Computed values

hydroxylated rutile SnO2(110), with 4.7 terminal OH and 4.7 bridging OH per nm², reaction O-Sn(tBu)(NMe2)2* + H2O → O-Sn(tBu)(NMe2)(OH)* + HNMe2 (co-reactant's ligand exchange; following O-H* + Sn(tBu)(NMe2)3 → O-Sn(tBu)(NMe2)2* + HNMe2; the grafted Sn is bonded to one O of the surface), 1.29 nm² cell | HSE06-D3(BJ)//r²SCAN+rVV10 (remark: not checked against measurements; other bonds change too; sensitive to the slab's thickness) | reaction energy (from the separated reactants to the separated products) -0.17 eV | reaction energy (from the separated reactants to the adsorbed products, before desorption) -0.61 eV | desorption energy of the gaseous product 0.44 eV